Computed values

DFT (LDA) predicts that Ag1 In1 O2 [Pmc2₁, no. 26] (on the lattice of AgBiO2) (remark: doubtful: it relaxed to a cell whose proportions differ from the given one's by over 8%) has a D(E) averaged from about 0.2 eV below to about 0.2 eV above EF of 0.360 states/eV per atom. DFT (LDA) predicts that 1T-NiTe₂ has a D(E) averaged from about 0.2 eV below to about 0.2 eV above EF of 0.558 states/eV per atom. DFT-r2SCAN gives SnGeCO [P3m1] (remark: doubtful) a D(E) averaged from about 0.2 eV below to about 0.2 eV above EF of 0.057 states/eV per atom. PBE+D3(BJ) gives AsVSe4 [P-6m2] (on the lattice of SbVSe4) a D(E) averaged from about 0.2 eV below to about 0.2 eV above EF of 0.371 states/eV per atom, an electron spin polarization in an energy window around EF of -14.40 % and a largest atomic spin magnetic moment of 0.986 μ_B. LAK gives Au2PbP2 [Cmcm] a D(E) averaged from about 0.2 eV below to about 0.2 eV above EF of 0.322 states/eV per atom. LAK predicts that As1 Bi2 Ga3 [Imm2, no. 44] (on the lattice of Ga3AsSb2) (remark: doubtful) has a D(E) averaged from about 0.2 eV below to about 0.2 eV above EF of 0.008 states/eV per atom. DFT-PBEsol gives Nb2S5 [P2/m] a D(E) averaged from about 0.2 eV below to about 0.2 eV above EF of 0.580 states/eV per atom. DFT-PBE predicts that LiMg2 [P63/mmc] (remark: doubtful) has a D(E) averaged from about 0.2 eV below to about 0.2 eV above EF of 0.383 states/eV per atom. DFT-PBEsol predicts that ordered Sn₀.₉Si₀.₁ [R3m, no. 160] (remark: doubtful) has a D(E) averaged from about 0.2 eV below to about 0.2 eV above EF of 0.076 states/eV per atom. DFT-PBEsol predicts that Ag1 Cu1 Se3 Sn1 [Cm, no. 8] (-1.5% uniaxial strain along [100]) (remark: doubtful) has a D(E) averaged from about 0.2 eV below to about 0.2 eV above EF of 0.095 states/eV per atom. vdW-DF-C09 gives NbSSe [R3m] a D(E) averaged from about 0.2 eV below to about 0.2 eV above EF of 0.919 states/eV per atom and an average Fermi velocity of 2.236 10⁵ m/s. DFT-r2SCAN gives B2 InY (on the lattice of MgY) a D(E) averaged from about 0.2 eV below to about 0.2 eV above EF of 0.530 states/eV per atom and an average Fermi velocity of 5.036 10⁵ m/s. DFT (LDA) predicts that As2 S2 Sc2 Zr1 [Pmmm, no. 47] (-3% biaxial strain in the (010) plane) has a D(E) averaged from about 0.2 eV below to about 0.2 eV above EF of 0.370 states/eV per atom, a strain energy per atom of 34.21 meV/atom and a mean biaxial stress (tension positive) of -9.869 GPa. LDA (VWN) predicts that ordered Cd₀.₅Zn₀.₅Te [I4/mcm, no. 140] has a D(E) averaged from about 0.2 eV below to about 0.2 eV above EF of 0.556 states/eV per atom. WC gives Cu1 S1 Se1 Zn1 [P3m1, no. 156] a D(E) averaged from about 0.2 eV below to about 0.2 eV above EF of 0.481 states/eV per atom and an average Fermi velocity of 3.895 10⁵ m/s. revPBE+D3(BJ) predicts that B2 AuMg [Pm-3m] has a D(E) averaged from about 0.2 eV below to about 0.2 eV above EF of 0.273 states/eV per atom and an average Fermi velocity of 13.44 10⁵ m/s. PBE+D3(BJ) predicts that Nb1 S1 Se3 W1 [P3m1, no. 156] (+3% biaxial strain in the (0001) plane, other dimensions held) has a D(E) averaged from about 0.2 eV below to about 0.2 eV above EF of 0.512 states/eV per atom, a strain energy per atom of 23.26 meV/atom and a mean biaxial stress (tension positive) of 6.111 GPa. DFT-PBE gives Al1 Cd1 Co1 Ru1 [P4mm, no. 99] a D(E) averaged from about 0.2 eV below to about 0.2 eV above EF of 1.011 states/eV per atom, an average Fermi velocity of 2.879 10⁵ m/s, an electron spin polarization in an energy window around EF of -47.69 % and a largest atomic spin magnetic moment of 0.886 μ_B. DFT-PBEsol gives Au1 La2 Pt1 [Amm2, no. 38] (+3.6% shear strain between [010] and [100]) a D(E) averaged from about 0.2 eV below to about 0.2 eV above EF of 0.814 states/eV per atom, a strain energy per atom of 3.229 meV/atom and a shear component of the stress tensor of 1.117 GPa. PBEsol+D3(BJ)+SOC predicts that rock-salt HgS (at 4 GPa) has a D(E) averaged from about 0.2 eV below to about 0.2 eV above EF of 0.419 states/eV per atom and an average Fermi velocity of 6.430 10⁵ m/s. DFT-r2SCAN gives Ge2 Si4 W3 [Fmm2, no. 42] (-1.6% biaxial strain in the (010) plane) a D(E) averaged from about 0.2 eV below to about 0.2 eV above EF of 0.076 states/eV per atom, a strain energy per atom of 13.41 meV/atom and a mean biaxial stress (tension positive) of -9.903 GPa. WC predicts that PtPb2 [I4/mcm] has a D(E) averaged from about 0.2 eV below to about 0.2 eV above EF of 0.542 states/eV per atom. MS2 gives B2 Be2 Ta1 V1 [P6̄m2, no. 187] a D(E) averaged from about 0.2 eV below to about 0.2 eV above EF of 0.119 states/eV per atom. PW91 predicts that Fe2 Si2 Y1 [I4/mmm, no. 139] (+1% biaxial strain in the (001) plane) has a D(E) averaged from about 0.2 eV below to about 0.2 eV above EF of 0.852 states/eV per atom.